First-principles data

Crystal, Symmetry, System, Functional, Remark, Result
(001) orthorhombic Sr-Ni-Al compound SrNiAl2 surface, #63, 10.7 Å film, HSE06, doubtful, density of states within about 0.2 eV of the Fermi level 0.445 states/eV per atom
trigonal ordered InTe0.5Se0.5, #164, "nanosheet, 2 layers", r2SCAN+rVV10, -, electron affinity 4.53 eV
trigonal Hf3ZrS5Te3, #156, "substitutional Bi on the Te site (site 3 of 3), 1 in 12", LDA, -, density of states within about 0.4 eV of the Fermi level 0.255 states/eV per atom
cubic molybdenum oxide (MoO2), #225, "(111)-oriented surface, 8.5 Å film", r²SCAN, doubtful: two programs disagree under PBEsol, net moment 0.67 μB/atom
Sn3S4Se2, P3m1, "Cl substituting for Se (site 1 of 2), 1 in 14", LDA, doubtful: it includes the strain energy of another functional's geometry, substitution energy -1.13 eV
(110) cubic Ru-Cu-Zn compound RuCuZn2 surface, #225, 4.2 Å film, HSE06, doubtful: it includes the strain energy of another functional's geometry, surface energy 1.36 J/m2
tetragonal Nb-W compound NbW, #129, "neutral W vacancy, 32-atom cell", PBEsol, -, density of states within about 0.4 eV of the Fermi level 0.724 states/eV per atom
triclinic ordered Sn0.6Ge0.1Si0.3, #1, "neutral Si vacancy (next to 1 Ge and 3 Si), 30-atom cell, from the pure elements", HSE06, doubtful: it includes the strain energy of another functional's geometry, defect formation energy 1.81 eV
orthorhombic Sr-Zn-Ga compound SrZnGa, #44, "neutral Sr vacancy (16-fold site), 24-atom cell", r²SCAN, -, mean outward shift of the defect site's first shell of neighbours -0.054 Å; largest shift of a host atom 0.106 Å
kotulskite (PdTe), #194, "substitutional P on the Te site, 1 in 16", r2SCAN+SOC, doubtful: it includes the strain energy of another functional's geometry, substitution energy 0.52 eV
(110) tetragonal Mg3BN3 surface, #123, 8.7 Å film, TPSS, doubtful: it includes the strain energy of another functional's geometry, surface energy 0.74 J/m2
trigonal Ba2NH, #164, -, DD-r2SCANH, -, calculated widest gap near the Fermi level 2.631 eV; calculated gap between filled and empty levels 2.631 eV
(001) monoclinic Ca-Rh-Zn compound Ca4Rh2Zn3 surface, #12, 13.1 Å film, LDA, doubtful: it includes the strain energy of another functional's geometry, surface energy 0.80 J/m2
SrCaSn, P-62m, -, vdW-DF-C09, -, calculated band gap 0.00 eV
hexagonal Mn-Ni compound MnNi3, #194, "substitutional Fe on the Mn site, 1 in 6", MACE-MPA-0 (machine-learned potential), -, substitution energy 0.10 eV
Au5Cu7, C2/m, "neutral Au vacancy (next to 5 Au and 7 Cu), 36-atom cell, Cu-rich", MS1, doubtful: it includes the strain energy of another functional's geometry, defect formation energy 1.09 eV
tetragonal manganese iron magnesium nitride (MnFe2MgN), #123, -, PBEsol, -, volume 10.6 Å³/atom
SrGaN, P4/nmm, "(110) surface, 10.7 Å film", vdW-DF2, -, work function 3.24 eV
Ag4TiSe4, I-4, -, r²SCAN, -, calculated widest gap near the Fermi level 1.409 eV; calculated gap between filled and empty levels 1.409 eV
CsCl-type CaPd, Pm-3m, "neutral N interstitial, 32-atom cell", PBEsol, -, density of states within about 0.4 eV of the Fermi level 0.376 states/eV per atom
rhombohedral Ti-Nb-Mo-Al compound TiNb2Mo4Al, #166, "substitutional Cr on the Mo site (14-fold site), 1 in 16", HSE06, -, density of states within about 0.4 eV of the Fermi level 0.725 states/eV per atom; spin polarisation near the Fermi level 0.71 %; net spin moment of the cell 2.039 μB; largest spin moment on one atom 3.189 μB
(11-20) rhombohedral ordered InP0.8As0.2 surface, #166, 7.7 Å film, PET-MAD-S 1.6 (machine-learned potential), -, surface energy 0.67 J/m2
Zr3Ir2RhAl3, P31m, "neutral Al vacancy, 27-atom cell", PBEsol, -, density of states within about 0.4 eV of the Fermi level 0.599 states/eV per atom
rhombohedral Pb8S3SeTe4, #166, "neutral Pb vacancy (next to 3 S and 3 Te), 32-atom cell, from the pure elements", LDA, doubtful: it includes the strain energy of another functional's geometry, defect formation energy 2.51 eV